[optB88-vdW//rev-vdW-DF2] dissociation of adsorbed AlHF2 into adsorbed AlHF and F on Ru(0001) (remark: this method puts whole depositions too far uphill): ΔE_rxn (species adsorbed separately) = 0.90 eV